DFT results

Compound, Symmetry, Functional, Result
copper gold selenide CuAuSe4, P2/c, r2SCAN meta-GGA, mean net atomic charge of Cu from Bader analysis 0.45 e; mean net atomic charge of Au from Bader analysis 0.15 e; mean net atomic charge of Se from Bader analysis -0.15 e
strontium gallium silicide Sr3Ga2Si4, C2/m, r2SCAN meta-GGA, C11 73.4 GPa; C12 46.8 GPa; C13 21.8 GPa; C22 129 GPa; C23 25.1 GPa; C33 109 GPa
intermetallic V4MoMn5, P4/mmm, r2SCAN meta-GGA, occupation n_3d per V atom 3.9; occupied V 3d band centre relative to E_F -1.98 eV; occupation n_4d per Mo atom 5.4; occupied Mo 4d band centre relative to E_F -2.53 eV; occupation n_3d per Mn atom 5.8; occupied Mn 3d band centre relative to E_F -2.47 eV
Sr2Y2Si2O, I4/mmm, r2SCAN meta-GGA, percentage of solar radiation absorbed by an opaque slab 60 %; visible transmittance T_vis at a film thickness of 10 nm 38 %; hyperbolic bandwidth 0.00 eV; average interband ε₂ between 800 and 2500 nm 11